crystal & space group & system & method & remark & result \\
\hline
Mg$_{3}$Hf$_{2}$TaN$_{6}$ & C2/m & neutral point defect Mg$_\text{Hf}$, 36-atom cell, from the pure elements & PET-OMAD-S (machine-learned potential) & - & formation energy 1.46 eV \\
ordered Ta$_{0.25}$Nb$_{0.75}$W & Pmmm & - & r2SCAN+SOC & - & heat of formation -0.04 eV per atom \\
(100)-oriented ordered Mg$_{0.75}$Zn$_{0.25}$O surface & Imm2 & 5.2 Å film & rigid-ion Morse (force field) & - & γ$_{surf}$ 1.16 J m⁻² \\
ordered Ba$_{0.5}$Sr$_{0.5}$Au$_{2}$ & P6/mmm & - & DFT-LDA & - & mean density of states in a window of roughly ±0.2 eV centred on E$_{F}$ 0.333 states/eV per atom \\
BaMgAu2 & - & (11-20) film, about 14 Å thick (on the ordered crystal's own axes) & DFT-LDA & - & electron work function 2.83 eV \\
TaNb3O10 & P1 & neutral Ta-on-Nb antisite (site 3 of 3), 28-atom cell, from the pure elements & WC & doubtful: it includes the strain energy of another functional's geometry & formation energy -0.72 eV \\
Ta3WMo2 & Cmmm & (100) surface, 11.5 Å film & HSE06 hybrid DFT & doubtful: it includes the strain energy of another functional's geometry & γ$_{surf}$ 2.87 J m⁻² \\
Be$_{3}$HgZn$_{2}$Te$_{6}$ & P3m1 & point defect P$_\text{Te}$ (next to 3 Be and 1 Zn), 1 in 18 & DFT (PBEsol) & - & substitutional energy 0.90 eV \\
C40 tungsten disilicide & - & point defect Na$_\text{Si}$, 1 in 18 & r2SCAN+rVV10 & - & calculated energy separation between the highest filled and lowest empty states 0.000 eV \\
Nb6AlSi2C3 & Cmcm & - & r2SCAN+rVV10 & doubtful: it includes the strain energy of another functional's geometry & mixing energy relative to Nb$_{2}$AlC and Nb$_{2}$SiC in the P63/mmc structure 20.22 meV/atom \\
Zr$_{2}$NbRh & P4/mmm & point defect Ni$_\text{Rh}$, 1 in 8 & r2SCAN+rVV10 & - & mean density of states in a window of roughly ±0.4 eV centred on E$_{F}$ 0.925 states/eV per atom \\
Zr3CuN & Cmcm & - & r2SCAN meta-GGA & - & mean density of states in a window of roughly ±0.4 eV centred on E$_{F}$ 0.627 states/eV per atom \\